DFT results

| crystal | space group | system | theory | remark | pair binding energy (negative = bound) [eV] |
|---|---|---|---|---|---|
| orthorhombic Ru4BeSn7 | Imma | two widely spaced dopants | WC | doubtful: it includes the strain energy of another functional's geometry | -0.088 |
| triclinic Ga3Al10Zn2P6As9 | P1 | near configuration | r²SCAN+rVV10 | doubtful | -0.002 |
| triclinic Ge8SnSe7 | P1 | two widely spaced dopants | HSE06 | doubtful: it includes the strain energy of another functional's geometry | -0.099 |
| triclinic Ba9LaAu4Bi2 | P1 | near configuration | PET-MAD-S 1.6 (machine-learned potential) | - | -0.429 |
| monoclinic Ti4In9Hg | Pm | middle pair | HSE06 | doubtful: it includes the strain energy of another functional's geometry | -0.056 |
| Nb5AsTe2 | Pm | far pair | r²SCAN-L | doubtful: it includes the strain energy of another functional's geometry | -1.159 |
| triclinic CuPd7Ag10 | P1 | two widely spaced dopants | optB88-vdW | doubtful: it includes the strain energy of another functional's geometry | 0.089 |
| monoclinic Mg3Nb2O7F | Cm | two widely spaced dopants | GGA-PBEsol | doubtful: the cells may differ in a second way, such as a distortion that only some of them made, so their differences needn't come from the stated change | -0.079 |
| Ag4Hg2Ge2PS7 | C2 | middle pair | OFR2 | doubtful: it includes the strain energy of another functional's geometry | 0.022 |
| PdW15 | Cmmm | middle pair | GFN1-xTB (tight binding) | doubtful: it includes the strain energy of another functional's geometry | 0.206 |
| monoclinic BiSb11Te12 | Pm | near configuration | r²SCAN+D3(BJ) | - | 0.000 |
| Sr2TaNb4CO8 | Imma | close pair | r²SCAN | doubtful | 1.513 |
| triclinic Zn4AuP7 | P1 | two widely spaced dopants | HSE06 | doubtful: it includes the strain energy of another functional's geometry | -0.001 |
| W4NiIr5Co6 | P1 | close pair | r²SCAN+rVV10 | doubtful: it includes the strain energy of another functional's geometry | 0.156 |
| monoclinic Mg7AgSi4 | Cm | two widely spaced dopants | LDA | doubtful: it includes the strain energy of another functional's geometry | 0.091 |
| Na7PbLi8S8 | Cm | middle pair | PBEsol0 | doubtful: it includes the strain energy of another functional's geometry | -0.784 |
| triclinic Zn4Ge4SiAs7 | P1 | middle pair | HSE06 | doubtful: it includes the strain energy of another functional's geometry | -0.040 |
| Sn3Bi12S19Cl2 | Cm | close pair | LDA | doubtful: it includes the strain energy of another functional's geometry | 0.185 |
| trigonal In7FeSe8 | P3m1 | near configuration | HSE06+D3(BJ) | doubtful: it includes the strain energy of another functional's geometry | 0.451 |
| monoclinic Cs7KCd4Pb4 | Cm | middle pair | r²SCAN | - | -0.009 |
| triclinic BeSe8 | P1 | two widely spaced dopants | HSE06+D3(BJ) | doubtful: it includes the strain energy of another functional's geometry | -0.951 |
| monoclinic Ga4Al4ON7 | Cm | near configuration | GGA-PBEsol | doubtful | 0.249 |
| monoclinic Zr2Pt4S6AsSe5 | Cm | two widely spaced dopants | PET-OMAD-S (machine-learned potential) | doubtful: it includes the strain energy of another functional's geometry | 1.350 |
| Pt8ZrSn7 | C2/m | close pair | HSE06 | doubtful: it includes the strain energy of another functional's geometry | -0.006 |
| Zr6NiSi5 | Amm2 | middle pair | HSE06 | doubtful: it includes the strain energy of another functional's geometry | 0.616 |
| monoclinic Mn7VB8 | Cc | two widely spaced dopants | SOGGA | doubtful: it includes the strain energy of another functional's geometry | 0.096 |
| monoclinic Ta4Cr7Mo | P2/m | two widely spaced dopants | HISS | doubtful: it includes the strain energy of another functional's geometry | -0.003 |
| Ir2W2PO9 | P1 | close pair | vdW-DF3-opt2 | doubtful: it includes the strain energy of another functional's geometry | -0.943 |
| tetragonal Zr13Re2Te12 | I4 | middle pair | TM | doubtful: it includes the strain energy of another functional's geometry | -0.097 |
| triclinic TaMo3Se7Cl | P1 | middle pair | rVV10 | doubtful: the cell, or its vacuum, may be too small for this result | 0.450 |
| Ca3Ta3WN7Cl | Cm | close pair | LDA | doubtful: it includes the strain energy of another functional's geometry | -3.817 |
| In7NiSe8 | P3m1 | close pair | rVV10 | doubtful: the reference from which the result counts may be unsound | 0.481 |